crystal, system, functional, remark, Ga 1s XPS binding energy shift (initial-state approximation) referenced to the mean of all Ga sites in the defect-free film [eV], initial-state chemical shift of the Ga 1s XPS binding energy from the same atom's defect-free value [eV]
amorphous Ga-Zn oxide (Ga:Zn = 5:1), "Ga atom (bonded to 5 O; 3.45 Å from the defect) at an O vacancy with one H 2.1 Å away (charge -1; as H on metal; the missing O was bonded to 3 Ga; the metals nearest to the vacant site are Ga at 1.5 Å, Ga at 1.7 Å, Ga at 2.5 Å, Ga at 3.5 Å and Zn at 3.5 Å)", r2SCAN, "not checked against measurements; a learned potential made the glass; metals trap two of the electrons; without the cell's charged background, about 0.2 eV higher per unit of positive charge; with the core hole its sign may differ", -0.45, -0.25
amorphous In-Ga-Zn oxide (In:Ga:Zn = 2:3:1), "Ga atom (with a share of the trapped electrons; neighbours O at 1.86, 1.88 and 1.89 Å; nearest metal Zn at 2.45 Å; 1.65 Å from the defect) at an O vacancy (charge 0; the missing O was bonded to 2 In, 1 Ga and 1 Zn; nearest metals Zn at 1.6 Å, Ga at 1.7 Å, In at 2.4 Å, In at 2.6 Å and In at 3.5 Å)", r2SCAN, not checked against measurements; a learned potential made the glass; with the core hole its sign may differ, 0.01, -0.13
amorphous indium gallium oxide with an atomic In:Ga ratio of 1:5, "Ga atom (neighbours O at 1.81, 1.83, 1.83 and 1.88 Å; nearest metal Ga at 2.99 Å; 2.67 Å from the defect) at interstitial H (charge +1; as a hydroxyl; nearest metals Ga at 2.4 Å, Ga at 2.5 Å, Ga at 2.7 Å, Ga at 2.7 Å and In at 3.5 Å)", r2SCAN, "not checked against measurements; a learned potential made the glass; includes a lasting rearrangement of the glass; without the cell's charged background, about 0.2 eV higher per unit of positive charge; with the core hole its sign may differ", -0.20, 0.21
a-In–Ga–Zn–O with cation ratio In:Ga:Zn = 1:4:1, "Ga atom (bonded to 4 O; 3.58 Å from the defect) at an O vacancy (charge +2; the missing O was bonded to 2 Ga and 1 Zn; nearest metals Ga at 2.1 Å, Ga at 2.4 Å, Ga at 2.8 Å, Ga at 3.0 Å and Zn at 3.2 Å)", r2SCAN, "not checked against measurements; a learned potential made the glass; without the cell's charged background, about 0.2 eV higher per unit of positive charge; with the core hole its sign may differ", 0.55, 0.20